Calculated properties

Crystal	System	Functional	Remark	Adsorption energy, with more negative values meaning stronger binding [eV]	Coverage-induced change in adsorption energy from the clean surface (positive if weaker) [eV]
atomic F adsorbed on Al-terminated γ-TiAl(110) precovered with 17.5 Al per nm²	slab area 1.37 × 10⁻¹⁴ cm² per cell	r2SCAN+rVV10//rev-vdW-DF2	the same calculation in rev-vdW-DF2 missed its lab check on clean surfaces; the slab's lower magnetic state isn't used	-5.53	-0.36